DFT results

According to optB86b-vdW on r2SCAN geometries, Ag migration by the vacancy mechanism in IrO2 (space group P42/mnm) (on Ir's site, paired with a vacancy of Ir) (remark: the same calculation in r2SCAN missed its lab check; a structure wasn't relaxed in its final electronic state) has a diffusion activation energy at constant vacancy concentration of 4.30 eV.
At the r2SCAN+rVV10+SOC level, Nb-for-Pd substitution in suspended single-layer penta-PdSe<sub>2</sub> (remark: such values missed their lab check) shows a (+/0) charge transition level above the VBM of 0.19 eV, a donor ionization energy (+/0) of 1.41 eV and a vacuum-aligned ε(+1/0) of -5.41 eV.
At the LAK on r2SCAN geometries level, an O atom (bonded to 4 Zn at 1.91 to 1.99 Å) in amorphous GaZnO_x (Ga/Zn = 1/2) (sample 3, generated by quenching, no defect introduced) (remark: such values missed their lab check; a learned potential made the glass) shows a nuclear quadrupole coupling constant C_Q of ¹⁷O of 1.60 MHz.
According to r2SCAN ΔSCF on r2SCAN+rVV10 geometries, a C atom (in C2H6Ga; bonded to 3 H and Ga; one of 2 alike) of reacted GaMe3 (split into C2H6Ga (on Ge) and CH3 (on Si)) on clean p(2×2)-reconstructed Si<sub>0.5</sub>Ge<sub>0.5</sub>(100) surface with asymmetric dimers (areal coverage of 0.82 per square nanometer) (remark: its lab check passed, but had no case like this; one random arrangement of the alloy; other products may be lower) has a binding energy E<sub>b</sub> of the carbon 1s level with respect to the vacuum level of the surface without adsorbates (calibrated to one measured line) of 288.78 eV.